Computed values

We ran GGA-PBEsol on ordered MnSi0.5Ge0.5 [P21, #4] and found that its ⟨dNN⟩ (Mn site, 13-fold coordination) is 2.606 Å.